DFT results

- Sc<sub>3</sub>PtIn<sub>2</sub> intermetallic (No. 164), (10-12) slab: DFT (r2SCAN) surface energy 0.85 J/m2
- Ta4Se9 (Cmcm): r2SCAN+rVV10 mean surface energy of the equilibrium shape 0.37 J/m², share of the equilibrium shape on its main form of face 43 %, flatness of the equilibrium shape 2.01, elongation of the equilibrium shape 1.7, sphericity of the equilibrium shape 0.79, formation energy of a 5 nm particle -0.767 eV per atom
- calcium aluminum vanadium oxide (Ca<sub>5</sub>Al<sub>6</sub>V<sub>4</sub>O<sub>24</sub>) (No. 98), (101) slab: DFT (r2SCAN) (remark: may be polar) surface energy 1.21 J/m2
- Mn15Ni47BeB (Imm2): DFT-PBEsol bulk modulus 206 GPa
- Ca<sub>3</sub>SiO<sub>5</sub> (No. 87): DFT (r2SCAN) formation energy -3.24 eV/atom [experiment: Ca3SiO5 (phase not stated): formation enthalpy = -688.4 kcal/mol (298 K)]
- RuPt<sub>4</sub>Ga<sub>2</sub> intermetallic (No. 72): DFT (r2SCAN) density 16.11 g/cm³, energy above competing phases 163 meV/atom, cohesive energy 5.29 eV/atom, states at Fermi level 0.46 per eV per atom
- PbGa<sub>15</sub>RhSn<sub>7</sub>O<sub>40</sub> (No. 1): r2SCANh calculated band gap 2.05 eV
- magnesium mercury tin iodide (Mg<sub>2</sub>HgSn<sub>3</sub>I<sub>12</sub>) (No. 2): hybrid DFT (HSE06) calculated band gap 1.83 eV
- Ba4Pm2Cu5TaO14 (P4/mbm), interstitial O: DFT (r2SCAN) (remark: 4f moments left out) binding energy of one added O atom 1.16 eV, volume that one added O atom takes up -0.1 Å³, change of the cell's net moment with one O atom added 0.00 μB, size of the change of volume on adding one O atom 0.1 Å³
- BeGa<sub>23</sub>Nb<sub>5</sub>PO<sub>48</sub> (No. 8): r2SCAN, without spin-orbit coupling, at 300 K density-of-states mass of the electrons 1.24 mₑ, density-of-states mass of the holes 6.84 mₑ
- strontium lanthanum aluminum oxide (Sr<sub>3</sub>La<sub>5</sub>Al<sub>8</sub>O<sub>24</sub>) (No. 221): DFT (r2SCAN) volume 10.9 Å³/atom
- Bi2Sn2O7 (P41212): hybrid DFT (HSE06) calculated least direct gap 3.79 eV
- sodium copper phosphide (Na<sub>5</sub>CuP<sub>2</sub>) (No. 194): DFT (r2SCAN) density 2.26 g/cm³, energy above competing phases 13 meV/atom, cohesive energy 2.47 eV/atom
- Li<sub>2</sub>HgSiTe<sub>4</sub> (No. 121), face: (0 0 1): r2SCAN+rVV10 (remark: with most of the surface rearranged) mean surface energy of the equilibrium shape 0.34 J/m², share of the equilibrium shape on its main form of face 66 %, flatness of the equilibrium shape 1.27, elongation of the equilibrium shape 1, sphericity of the equilibrium shape 0.90, formation energy of a 5 nm particle -0.430 eV per atom
- LiHf2N3 (P63/mmc): DFT (r2SCAN) volume 12.8 Å³/atom
- Li<sub>2</sub>CdSiO<sub>4</sub> (No. 121): DFT (r2SCAN) calculated band gap 3.29 eV
- HgPo (No. 216), face: (1 0 0): r2SCAN+rVV10 flatness of the equilibrium shape 1, elongation of the equilibrium shape 1
- CeTi<sub>14</sub>Sn<sub>4</sub>TcO<sub>40</sub> (No. 1): DFT (r2SCAN) calculated band gap 1.17 eV
- potassium zinc hydride (K<sub>2</sub>ZnH<sub>4</sub>) (No. 62): DFT (r2SCAN) magnetic moment 0.00 μB/atom
- Rb<sub>2</sub>Ni<sub>9</sub>In<sub>8</sub>Ga<sub>3</sub> intermetallic (No. 166): r2SCAN+rVV10 volume 19.6 Å³/atom
- ordered Mg<sub>0.25</sub>Cd<sub>0.75</sub>S (No. 221): r2SCAN+rVV10 bulk modulus 85 GPa
- Hf<sub>2</sub>ZrAl intermetallic (No. 139): DFT (r2SCAN) magnetic moment 0.00 μB/atom
- KAg2VS4 (I-42m), (100) surface: DFT (r2SCAN) ionization potential 5.28 eV
- Ba<sub>7</sub>BiCu<sub>4</sub>Ir<sub>4</sub>O<sub>24</sub> (No. 7): r2SCAN+U density 8.02 g/cm³, energy above competing phases 26 meV/atom, states at Fermi level 0.05 per eV per atom
- Mn3Ni12Au (P4/mmm): DFT (r2SCAN) largest atomic moment 3.57 μB, magnetisation 1.20 T, size of the spin polarisation at Fermi level 58 %, lead of parallel spins over the best other order 26 meV per magnetic atom
- ScSbS<sub>3</sub> (No. 62): DFT (r2SCAN) volume 23.7 Å³/atom
- ScP<sub>2</sub>O<sub>2</sub>N<sub>3</sub> (No. 14), ion: Cu, by: interstitial, directions: 1: a search for hops corrected in HSE06 (with a learned potential, which alone relaxed some or all structures) migration barrier for interstitial Cu along the easiest path, by HSE06 3.07 eV
- GeSiB<sub>5</sub> (No. 5): DFT (r2SCAN) volume 10.8 Å³/atom
- Zr5Cd4SnB8 (R3m): DFT (r2SCAN) mean surface energy of the equilibrium shape 1.19 J/m², share of the equilibrium shape on its main form of face 57 %, flatness of the equilibrium shape 3.21, elongation of the equilibrium shape 1, sphericity of the equilibrium shape 0.75, formation energy of a 5 nm particle -0.564 eV per atom
- sodium platinum rhodium oxide (NaPtRhO<sub>4</sub>) (No. 62): DFT (r2SCAN) magnetic moment 0.00 μB/atom
- magnesium aluminum oxide (MgAl<sub>2</sub>O<sub>4</sub>) (No. 74): TASK calculated band gap 7.21 eV
- lithium cobalt manganese oxide (LiCoMnO<sub>4</sub>) (No. 91): r2SCANh (remark: the magnetic order is undecided) magnetic moment 0.43 μB/atom